| formula | space group | case | lab value | theory | remark | result |
|---|---|---|---|---|---|---|
| bcc elemental iron | - | - | ordered moment 2.2 μB (bcc, for Fe, 0 K, neutron diffraction) | PBEsol | - | density of states within about 0.4 eV of the Fermi level 0.934 states/eV per atom; spin polarisation near the Fermi level 34.62 %; largest spin moment on one atom 2.090 μB |
| CuAl5Ir | No. 187 | gold substitutional on aluminum (Au_Al) (site 6 of 6), 3.33% Au substitution | - | PBE | - | density of states within about 0.4 eV of the Fermi level 0.373 states/eV per atom |
| MgAu2SiO4 | P-3m1 | neutral Au vacancy, 32-atom cell | - | PBE | doubtful: the average over energy may be far from the value at the Fermi level itself, and can even change the other way | density of states within about 0.4 eV of the Fermi level 0.489 states/eV per atom |
| HfTi4N5 | I4/m | Zr substituting for Hf, 25% Zr | - | TPSS | - | density of states within about 0.4 eV of the Fermi level 0.433 states/eV per atom |